We ran RPBE//rev-vdW-DF2 on the transfer of one hydrogen atom from CH3CH(CH3)OH* to the surface, leaving CH3CH(CH3)O*, on Ru(0001) initially covered with 1.9 EtCp groups/nm² (slab area 1.59 × 10⁻¹⁴ cm² per cell) (remark: any barrier to entering the layer is left out) and found that its energy of the activated complex relative to the reactant in the gas phase is 0.97 eV.
We ran r2SCAN+rVV10//rev-vdW-DF2 on the elementary reaction SiH2I2* → SiH2I* + I* on Si-terminated MoSi2(112) (tetragonal phase) at a preadsorbed Si coverage of 16.9 nm⁻² (slab area 1.24 × 10⁻¹⁴ cm² per cell) (remark: the same calculation in rev-vdW-DF2 missed its lab check on clean surfaces' barriers; the layer has a lower arrangement that the search missed; the surface itself rearranges; counts from the reactant's rearranged layer) and found that its energy of the activated complex relative to the reactant in the gas phase is -0.44 eV and its ΔEa,app (covered − clean), with gas-phase reference states is -0.01 eV.
When the elementary step BH2Br* + * → BHBr* + H* on Mo(111) is calculated with r2SCAN+rVV10//rev-vdW-DF2 (remark: the same calculation in rev-vdW-DF2 missed its lab check; only an estimate, as no saddle converged; a reactant or product has no intact minimum), the energy of the activated complex relative to the reactant in the gas phase is -2.67 eV.
When the reaction AlH3(N(CH3)3)* → AlH2(N(CH3)3)* + H* on Ir(111) precovered with 11.6 F per nm² (slab area 1.03 × 10⁻¹⁴ cm² per cell) is calculated with optB88-vdW//rev-vdW-DF2 (remark: the same calculation in rev-vdW-DF2 missed its lab check on clean surfaces' barriers; the saddle has no imaginary mode on a rigid slab), the energy of the activated complex relative to the reactant in the gas phase is -6.47 eV.
When the reaction Al(CH3CH(CH2)CH3)3* → Al(CH3CH(CH2)CH3)2* + CH3CH(CH2)CH3* on Al-terminated θ-CuAl2(001) precovered with 1.6 dmap per nm² (1.83 nm² cell, dmap: 1-dimethylamino-2-propoxide) is calculated with rev-vdW-DF2 (remark: this method missed its lab check on clean surfaces' barriers; the surface itself rearranges; the layer rearranges into a higher form than its reference, and a lower one may exist), the energy of the activated complex relative to the reactant in the gas phase is -0.63 eV.
We ran RPBE//rev-vdW-DF2 on Si2H6* dissociation to 2 SiH3* on Rh(111) pre-covered with 4.0 Cl atoms/nm² (slab area 1.01 × 10⁻¹⁴ cm² per cell) (remark: the path may rise further; any barrier to entering the layer is left out; only an estimate, as no saddle converged; further bonds break past the saddle) and found that its energy of the activated complex relative to the reactant in the gas phase is 0.40 eV.
We ran optB88-vdW//rev-vdW-DF2 on dissociation of adsorbed SiHF3 into SiHF2* and F* on Si-terminated C54 TiSi2(111) (remark: the same calculation in rev-vdW-DF2 missed its lab check; a lower path, on which other bonds change too, may exist) and found that its energy of the activated complex relative to the reactant in the gas phase is 0.85 eV.
When the reaction Al(iPr-amd)I2* → AlI2* + iPr-amd* on Al/Co-terminated CoAl(110) (iPr-amd: N,N'-diisopropylacetamidinate) is calculated with rev-vdW-DF2 (remark: this method missed its lab check; only an estimate, as no saddle converged; further bonds break past the saddle), the energy of the activated complex relative to the reactant in the gas phase is -0.10 eV.
When the reaction Al(dmap)I2* → AlI2* + dmap* on Al/Ni-terminated NiAl(110) (dmap: 1-dimethylamino-2-propoxide) is calculated with rev-vdW-DF2 (remark: this method missed its lab check; the barrier may be far too high, as the path may not begin at the reactant's lowest pose; DFT didn't follow the whole path), the energy of the activated complex relative to the reactant in the gas phase is -0.71 eV.
We ran r2SCAN+rVV10//rev-vdW-DF2 on SiI3OC(CH3)(CHC(CH3)(O))_ad → acac_ad + SiI3_ad on CoSi2(111) (Si termination) (acac: acetylacetonate) (remark: the same calculation in rev-vdW-DF2 missed its lab check; only an estimate, as no saddle converged) and found that its energy of the activated complex relative to the reactant in the gas phase is -0.99 eV.